Simulation summary

Crystal  Symmetry  System  Functional  Result
AlInP2  P-4m2, No. 115  -  PBEsol  lowest zone-center optical phonon frequency (negative if imaginary) 96.49 1/cm; mean phonon thermal conductivity κ_ph at a temperature of 300 K 34.27 W/(m K); in-plane (⊥ c) lattice thermal conductivity at 300 K 37.40 W/(m K); lattice thermal conductivity in the c direction at 300 K 28.00 W/(m K); mean phonon thermal conductivity κ_ph at 300 K, excluding phonon-isotope scattering 34.35 W/(m K)
Sn4PtIr  P4/mmm, No. 123  biaxial ε_∥ = +1.6%, (001) plane  r²SCAN  lowest zone-center optical phonon frequency (negative if imaginary) 82.91 1/cm
MgPdYGe2  I-4m2, No. 119  -  PBEsol  lowest zone-center optical phonon frequency (negative if imaginary) 92.87 1/cm
MgPbSSe  P63mc, No. 186  external pressure of 1 GPa  r2SCAN+rVV10  lowest zone-center optical phonon frequency (negative if imaginary) 17.79 1/cm
Ti3C2N  P-3m1, No. 164  +2.4% uniaxial strain parallel to [1-100]  PBEsol  lowest zone-center optical phonon frequency (negative if imaginary) 182.5 1/cm
ZnYPO  R-3m, No. 166  [1-100]–[11-20] shear strain: +4.5%  PET-MAD-S 1.6+D3(BJ) (machine-learned potential)  lowest zone-center optical phonon frequency (negative if imaginary) 88.97 1/cm
AlNi2AgO4  I-42m, No. 121  -  BEEF-vdW  lowest zone-center optical phonon frequency (negative if imaginary) 75.59 1/cm
Al7Ni  Fm-3m, No. 225  -  PET-OMat-S (machine-learned potential)  lowest zone-center optical phonon frequency (negative if imaginary) 27.86 1/cm
PbGa2Br6  R3, No. 146  -4.5% biaxial strain parallel to (0001), zero out-of-plane strain  r2SCAN+D3(BJ)  lowest zone-center optical phonon frequency (negative if imaginary) 22.74 1/cm
Ti4C2GeSn  P-6m2, No. 187  -  SevenNet-l3i5 (machine-learned potential)  lowest zone-center optical phonon frequency (negative if imaginary) 66.36 1/cm
Ta3ZnB8  P6/mmm, No. 191  -  SevenNet-0 (machine-learned potential)  lowest zone-center optical phonon frequency (negative if imaginary) -116.6 1/cm
CuCa  Cmcm, No. 63  -  r²SCAN  lowest zone-center optical phonon frequency (negative if imaginary) 122.0 1/cm
Zn2Ni3In  R-3m  -  PET-OMat-S (machine-learned potential)  lowest zone-center optical phonon frequency (negative if imaginary) -40.59 1/cm
ω-niobium  P6/mmm, No. 191  +3% [1-100] uniaxial strain, lateral dimensions fixed  PBEsol  lowest zone-center optical phonon frequency (negative if imaginary) -164.9 1/cm
HgMg3S3Se  Cm, No. 8  -  PBEsol  lowest zone-center optical phonon frequency (negative if imaginary) 34.95 1/cm
Cu2Ca2SiGe  P-6m2, No. 187  lattice fixed to that of Ca2Zn2SiGe  HSE06  lowest zone-center optical phonon frequency (negative if imaginary) 76.25 1/cm